Computed values

* orthorhombic Pb2InSe2Br in Imm2: r2SCAN net magnetization 0.00 Bohr magnetons per atom
* orthorhombic Ca(N3)2 in Ccce: r2SCAN net magnetization 0.00 Bohr magnetons per atom